Simulation summary

InGaZnO4 (amorphous, quench rate = 270 K/ps), O atom (bonded to 1 In and 2 Ga; 2.24 Å from the defect) at an O vacancy (charge 0; the missing O was bonded to 1 In, 2 Ga and 1 Zn; nearest metals In at 1.2 Å, Ga at 1.7 Å, Ga at 2.3 Å, Zn at 2.6 Å and In at 3.6 Å) / HSE06 on r2SCAN geometries (remark: such values missed their lab check; a learned potential made the glass) / ¹⁷O quadrupolar coupling constant C_Q 5.45 MHz
amorphous In-Ga-Zn oxide (In:Ga:Zn = 2:1:2), O atom (bonded to 2 In, 1 Ga and 1 Zn; 2.90 Å from the defect) at an O vacancy holding two H (charge +2; as one H on metal and a hydroxyl; the missing O was bonded to 2 In, 1 Ga and 1 Zn; nearest metals Zn at 1.9 Å, In at 2.2 Å, Ga at 2.4 Å, In at 2.6 Å and Zn at 3.2 Å) / r2SCAN (remark: such values missed their lab check; a learned potential made the glass) / ¹⁷O quadrupolar coupling constant C_Q -1.88 MHz / ηQ 0.31
amorphous phase of In-Ga-Zn-O with 1:1:2 cation stoichiometry, O atom (bonded to 1 In, 1 Ga and 1 Zn at 1.84 to 2.17 Å) (the lower in coupling of 2 such), pristine structure from quench run 1 / r2SCAN (remark: such values missed their lab check; a learned potential made the glass) / ¹⁷O quadrupolar coupling constant C_Q 4.71 MHz / ηQ 0.40
amorphous phase of In-Ga-Zn-O with 1:3:2 cation stoichiometry, O atom (bonded to 1 In and 3 Zn at 2.02 to 2.04 Å), pristine structure from quench run 7 / HSE06 on r2SCAN geometries (remark: such values missed their lab check; a learned potential made the glass) / ¹⁷O quadrupolar coupling constant C_Q -2.54 MHz